hexagonal YHSe (P-6m2, no. 187)
functional: DFT (r2SCAN)
K<sub>0</sub>: 87 GPa

Mg2HgZnSe4 (I-42m)
functional: the study of doping limits (r2SCAN, against HSE06's band edges)
n-type pinning energy below the CBM: -0.15 eV
Fermi-level limit for hole doping, measured upward from the top of the valence band: 0.22 eV

V2SiO5 (P-1)
functional: r2SCANh
remark: the magnetic order is undecided
net magnetic moment μ: 0.00 μ_B/atom

monoclinic cobalt rhodium indium arsenide (Co<sub>23</sub>Rh<sub>24</sub>InAs<sub>24</sub>) (Pm, no. 6)
functional: DFT (r2SCAN)
formation energy per atom: -0.22 eV/atom

anti-ThCr2Si2-type Gd<sub>2</sub>BiO<sub>2</sub>(102) surface
functional: DFT (r2SCAN)
surface energy: 0.84 J m-2

2H delafossite CuAlO<sub>2</sub>
functional: r2SCAN+rVV10
net magnetic moment μ: 0.00 μ_B/atom

tetragonal copper titanium sulfide (Cu<sub>3</sub>TiS<sub>4</sub>) (I-42m, no. 121)
functional: r2SCAN+rVV10
formation energy per atom: -0.73 eV/atom

antiperovskite Sr<sub>3</sub>GeO (Pnma, no. 62)
functional: hybrid DFT (HSE06)
computed energy gap: 0.76 eV